First-principles data

Q: What does scalar-relativistic r2SCAN give for a pair of neutral Si and Ag atoms in vacuum (lowest electronic state identified)?
A: The highest occupied molecular orbital energy at a separation of 0.2 Å is -6.05 eV, the highest occupied molecular orbital energy at a separation of 0.25 Å is -6.92 eV, the highest occupied molecular orbital energy at a separation of 0.3 Å is -6.58 eV, the highest occupied molecular orbital energy at a separation of 0.35 Å is -6.62 eV, the highest occupied molecular orbital energy at a separation of 0.4 Å is -6.35 eV and the highest occupied molecular orbital energy at a separation of 0.45 Å is -6.68 eV.

Q: What does rev-vdW-DF2//r2SCAN+rVV10 give for the reaction Al* + F* + CH4(g) → Al(CH3)* + HF(g) at a top Al atom (originally bonded to 5 F) on amorphous form of AlF3 (surface unit cell of 1.39 nm²) (remark: not checked against measurements; one site of one small amorphous model)?
A: The reaction energy of the ligand uptake step is 1.81 eV.

Q: What does r²SCAN give for an In atom (bonded to 6 O at 2.04 to 2.44 Å) in amorphous-phase InGaZnO4 (defect-free, melt-quenched sample 7) (remark: such values missed their lab check, which had only other elements; a learned potential made the glass)?
A: The ¹¹⁵In quadrupole coupling C_Q (eQV_zz/h) is 201 MHz and the electric field gradient asymmetry parameter is 0.18.

Task: estimate the RPBE + defect scattering theory result for Si on Pd's site in Pd2Si (space group P-62m) (the 3f Pd site) (remark: not checked against measurements; the crystal distorts easily, so it may depend on the cell; may depend on the cell's size; may not be converged with the cell's size).
Answer: Tr(Δρ_0)/(3c) (c → 0) 25.2 μΩ cm per at.%

Q: What does LC-ωPBE-D3(BJ)/SMD//B3LYP-D4 with no outer waters give for the aqueous conversion of [SnF2(H2O)] (distorted trigonal pyramidal, singlet) to [SnF2(H2O)2] (seesaw, singlet) (balanced by liquid water) (remark: not checked against measurements)?
A: The standard ΔG at 25 °C is 6.4 kJ mol⁻¹.

Task: estimate the RPBE result for the Σ11(77-1)/(-5-57)[1-10] asymmetric tilt GB in fcc Rh (remark: not checked against measurements; the work of separation may be too high; may not be converged).
Answer: work of separation, W_sep 3.00 J/m2

Q: What does rev-vdW-DF2 give for O-doped stepped Ir(211) (one dopant atom on the Ir site 0.7 Å below the surface) (relaxed O position: off-site) (remark: this method missed its lab check on pure metals; metastable, as the impurity lies over 1 eV lower away from the site)?
A: The reaction energy for substituting O for Ir, consuming H2O(g) and releasing H2(g) and Ir(s) is 2.08 eV and the E_segr from a like site at 4.6 Å depth to this site (negative if exothermic) is -2.07 eV.

Q: What does r²SCAN give for an In atom (bonded to 5 O and 1 H; to 6 O without the defect; 1.92 Å from the defect) at interstitial H (charge -1; as H on metal; nearest metals Zn at 1.6 Å, In at 1.9 Å, Ga at 2.8 Å, In at 2.9 Å and In at 2.9 Å) in amorphous phase of In-Ga-Zn-O with 1:2:1 cation stoichiometry (remark: not checked against measurements; a learned potential made the glass; usually not the lowest form at this charge; without the cell's charged background, about 0.2 eV higher per unit of positive charge; with the core hole its sign may differ)?
A: The initial-state chemical shift of the In 1s binding energy from its mean in the defect-free film is -0.30 eV and the initial-state In 1s core-level binding energy shift relative to the same atom in the defect-free structure is 0.10 eV.

Task: estimate the rev-vdW-DF2 on r2SCAN+rVV10 geometries result for a single Se atom on a pristine freestanding hexagonal SiO2 bilayer (remark: r2SCAN+rVV10 missed the one such barrier measured; partly strain, at r2SCAN+rVV10's lattice constant).
Answer: energy at the permeation saddle point (free-atom limit taken as zero) 0.78 eV

Q: What does HSE06 on r2SCAN geometries give for an O atom (bonded to 3 In and 1 Ga at 1.94 to 2.36 Å) in amorphous In-Ga mixed oxide with a molar In-to-Ga ratio of 1:2 (defect-free, melt-quenched sample 1) (remark: such values missed their lab check; a learned potential made the glass; the sign means little, as η is near 1)?
A: The ¹⁷O QCC (C_Q) is -2.93 MHz.

Task: estimate the PBE0-D3(BJ) on r2SCAN+rVV10 geometries result for one Xe atom in vitreous SiO2 (at one supercell's bottleneck, ringed by 8 Si and 8 O atoms and centred 2.06 Å from the nearest atom of the empty host, with a closest Xe–O contact of 2.79 Å) (remark: not checked against measurements; a learned potential made the glass).
Answer: E_TS − E_gas for permeation (TS: highest point of the easiest path through the glass, gas: free-gas reference state) 2.34 eV and E_a for diffusion (highest transition state on the easiest route through the glass vs. the most stable site) 2.66 eV

Q: What does PBE0-D3(BJ)//ωB97X-D3(BJ) give for gaseous thd (name: the neutral radical of the 2,2,6,6-tetramethyl-3,5-heptanedionato ligand) (remark: this method's mean absolute error is over its lab check's limit)?
A: The AEA is 2.77 eV.

Q: What does RPA@PBEsol//r2SCAN+rVV10 give for NH2 adsorbed on TiN(111), with a full layer of NH in the places of the next N (coverage 1.08 per nm², intact) (remark: not checked against measurements; an idealized termination; at best metastable, as a reacted form is lower in r2SCAN+rVV10; a bond of the surface opens)?
A: The adsorption energy (negative if bound) is -1.40 eV.

Task: estimate the DD-RSH-CAM result for interstitial Co in wurtzite AlN (space group P63mc) (remark: a lower state may be missing; a charge may not be stable; a further charge may be stable; this method missed its lab check).
Answer: lowest stable defect charge state -2 e

Q: What does PBEsol ΔSCF on r2SCAN+rVV10 geometries give for a surface Hf atom (bonded to 4 O, and to Br of the adsorbate; 0.8 Å below the adsorbate-free surface's top heavy atom) beside reacted HBr (split into Br (on Hf) and H (on O)) on clean monoclinic HfO2(001) slab (0.95 nm⁻² coverage) (remark: its lab check passed, but had no case like this; the surface is metastable, as it has a lower form; its calibration, in a metal, may not carry over; other products may be lower; less sure for a transition metal in a compound)?
A: The Hf 4f7/2 core-level binding energy (CLBE, from the surface's pre-adsorption vacuum level, aligned to one measured peak) is 21.72 eV.

Task: estimate the r2SCAN + Landauer transport result for Co at the (10-12)[1-210] symmetric tilt grain boundary in hcp Ru (substituting for Ru, 2.92 solute atoms per nm²) (remark: this method missed its lab check on pure metals' clean boundaries; what a magnetic solute adds depends strongly on the functional; the functionals differ on the solute's moment; may not be converged).
Answer: RA_↑ 1.02 fΩ m² and specific resistance for spin-down electrons 1.02 fΩ m²

Q: What does r2SCAN+rVV10 give for the reaction N-H* + AlEt3 → N-AlEt2* + C2H6 (first ligand exchange) on β-Si3N4(0001) with 6.0 surface NH2 and 6.0 surface NH species per square nanometre (surface cell area 1.50 nm²)?
A: The ZPE contribution to the surface reaction barrier E_a, referenced to the adsorbed reactant is -0.12 eV, the ΔZPE of the transition state relative to the separated reactants is -0.06 eV, the zero-point vibrational contribution to ΔE_ads in the pre-reaction state is 0.06 eV and the change in the reaction energy on including ZPE, for separated reactants going to separated products is 0.02 eV.

Task: estimate the PBE0-D3(BJ) result for gaseous Fe(tfac)3 (tfac: trifluoroacetylacetonato) (remark: a ground state's spin is unsure).
Answer: shortest Fe-O bond in the coordination sphere of the central atom 2.005 angstrom, maximum centre–ligand Fe–O bond distance 2.029 angstrom, intrinsic atomic orbital charge on the central Fe 1.85 e and Q_Bader of the central Fe 2.00 e

Task: estimate the HSE06 ΔSCF on r2SCAN+rVV10 geometries result for a surface Si atom (bonded to 3 Si, and to Hf of the adsorbate; 0.1 Å above the adsorbate-free surface's top heavy atom) beside the adsorbed product of the step Si-H* + HfCl4 → Si-HfCl3* + HCl on (111) face of silicon whose topmost atoms each carry a single hydrogen atom (0.87 nm⁻² coverage) (remark: its lab check passed, but had no case like this; the product may have lower forms).
Answer: Si 2p3/2 core-level binding energy (CLBE, from the surface's pre-adsorption vacuum level, aligned to one measured peak) 103.86 eV and Si 2p3/2 binding energy shift relative to the substrate peak -0.21 eV

Task: estimate the r²SCAN result for a nitrogen interstitial defect in 3C-SiC (space group F-43m) (3C polytype, charge +2, C2v symmetry, atom: the defect's N, with 1 C and 2 Si as neighbours).
Answer: Einstein wavenumber ν̃_E in the stiffest direction with the remaining atoms held fixed 1095 cm-1, middle principal Einstein frequency of the atom with the rest of the lattice held fixed 613 cm-1 and lowest principal Einstein frequency of the atom with the rest of the lattice held fixed 346 cm-1

Q: What does LAK give for cubic PdBe5 (space group F-43m) (after r2SCAN structural relaxation)?
A: The ρ₀λ product (constant mean free path approximation) is 22.8 ×10⁻¹⁶ Ω m².

Q: What does optB88-vdW//rev-vdW-DF2 give for the reaction Si(CH3)3(N(C(CH3)(NCH3))(CH3))* → Me-amd* + Si(CH3)3* on Cu(111) (Me-amd: N,N'-dimethylacetamidinate) (remark: the same calculation in rev-vdW-DF2 missed its lab check)?
A: The energy barrier for the surface reaction from the adsorbed initial state is 1.36 eV and the transition-state energy relative to the gas-phase reactant is 0.21 eV.

Q: What does HSE06 on r2SCAN geometries give for an O atom (bonded to 3 Ga at 1.90 to 1.97 Å) in amorphous In-Ga mixed oxide with a molar In-to-Ga ratio of 1:5 (defect-free, melt-quenched sample 1) (remark: such values missed their lab check; a learned potential made the glass)?
A: The ¹⁷O QCC (C_Q) is 6.10 MHz.

Task: estimate the harmonic transition-state theory on rev-vdW-DF2 result for Al(CH3)3I* + MoO2I* → Al(CH3)2I* + MoO2(CH3)I* on Mo(321) (remark: this method missed its lab check on barriers; only an estimate, as no saddle converged; further bonds break past the saddle).
Answer: base-10 logarithm of the per-site forward rate constant in s⁻¹ at 200 °C and unit coverages -0.4, base-10 logarithm of the per-site forward rate constant in s⁻¹ at 300 °C and unit coverages 1.8, base-10 logarithm of the per-site forward rate constant in s⁻¹ at 400 °C and unit coverages 3.3 and log10 of the reverse rate coefficient in s⁻¹ per surface site at 300 °C, for unit coverages of the reacting species -8.5

Q: What does r2SCAN + transition-state theory with r2SCAN vibrations give for NbSi2 (space group P6222) (0.2 at.% excess Si) (remark: this method missed its lab check on diffusion in compounds; a lower path may exist)?
A: The E_a(Si, ⊥ c, 300 °C) for net transport, non-tracer is 2.64 eV, the log10 of the mass-transport (not tracer) diffusion coefficient of Si in cm²/s at 100 °C in the basal plane is -37.5, the log10 of the mass-transport (not tracer) diffusion coefficient of Si in cm²/s at 300 °C in the basal plane is -25.0, the log10 of the mass-transport (not tracer) diffusion coefficient of Si in cm²/s at 400 °C in the basal plane is -21.6, the basal-plane Arrhenius prefactor of the net-transport diffusivity of Si, not tracer is 0.02 cm²/s and the activation volume for net-transport (non-tracer) diffusion of Si in the basal plane is 0.02 atomic volumes.

Q: What does ωB97M-V/SMD//B3LYP-D4 with 12 explicit outer waters give for the reaction [SiF3(OH)3]²⁻ + HF ⇌ [SiF4(OH)2]²⁻ + H2O in aqueous solution (remark: not checked against measurements, and ωB97M-V/SMD's mean absolute error on binding constants is 1.8 log units)?
A: The logarithm of the equilibrium constant (log_10 K) at 25 °C is 6.6 and the standard Gibbs free energy of reaction at 25 °C is -37.7 kJ mol⁻¹.

Q: What does TASK on r2SCAN geometries give for the F-43m InAs host with selenium incorporated at 3.7% of the arsenic lattice positions (6.6×10²⁰ cm⁻³) (non-SOC calculation, ordered array of charge-neutral dopants, undoped r2SCAN+rVV10 cell parameters) (remark: the same calculation in HSE06 missed its lab check; the sampled k-points may miss some valleys)?
A: The Fermi energy referenced to the VBM is 1.922 eV, the energy upshift ΔE of the fundamental absorption edge is 1.386 eV, the m*_e,opt is 0.269 m_0 and the bare plasma frequency ω_p is 1.84 eV.

Task: estimate the r2SCAN ΔSCF result for a defect pair of a hydrogen interstitial defect and a monovacancy in diamond-cubic Ge (space group Fd-3m) (at the measured lattice, charge -1, atom: Ge with 1 H at 1.54 Å and 3 Ge at 2.43 to 2.44 Å, 1.5 Å from the defect) (remark: such values missed their lab check; the ground state's spin is unsure; one k-point can split like atoms by about 0.3 eV).
Answer: ΔBE(Ge 2p) vs. defect-free bulk -0.30 eV, initial-state Ge 2p binding-energy shift with respect to the pristine crystal -0.38 eV and final-state term of the Ge 2p CLS (referenced to the defect-free bulk) 0.08 eV

Task: estimate the r2SCAN molecular dynamics result for one impact of a neutral 4 eV Xe atom on bare Pt(111) (incident at 45° from the normal, on a line that passes 1.34 Å from Pt at the top and 1.03 Å from Pt at the top, slab at 0 K, depths below the host's highest atom, negative above it) (remark: one trajectory, not a mean).
Answer: projectile depth in the 166.1 fs snapshot -1.91 angstrom, projectile depth in the 172.1 fs snapshot -1.90 angstrom, projectile depth in the 250.1 fs snapshot -2.49 angstrom, projectile depth in the 286.1 fs snapshot -2.91 angstrom, projectile depth in the 322.1 fs snapshot -3.35 angstrom and projectile depth in the 394.1 fs snapshot -4.21 angstrom

Task: estimate the B2GP-PLYP-D3(BJ)//ωB97X-D3(BJ) result for dissociative ionization of gaseous SiOI into SiI + O⁺ + 2 e⁻ by electron impact (remark: not checked against measurements).
Answer: 0 K thermochemical limit for the reaction 19.30 eV

Q: What does PBEsol give for perovskite SrTiO3:Ca (4 Ca_Sr per 8 f.u.) ((001) layer, ε_biaxial = +2%, one quasi-random configuration, SG Pm, pseudocubic setting with a ≤ b) (remark: not checked against measurements; the perovskite cell's tilts and polarity may come from its cation order; for one orientation of the dopants)?
A: The mean metal–anion–metal bridging angle between octahedra is 159.5 °.

Task: estimate the r2SCAN+rVV10 result for the reaction Si-C + H2 → Si-H + H-C of one molecule with one Si-C bond in SiCO glass without hydrogen (carbon content 9 at.%, represented by Si42C10O64) (at one 1.89 Å bond picked as typical, with the attacked Si bonded to 2 O and 2 C, and the leaving C to 4 Si at angles of 84°, 103° and 112° to the bond, at the transition state) (remark: the glass is a bond-switching model; other bonds change too).
Answer: Bader atomic charge Q of the attacked silicon centre 3.03 e, q_Bader(leaving C) -2.37 e, Bader charge of the molecule's attacking hydrogen -0.46 e and Bader charge of the transferred hydrogen 0.05 e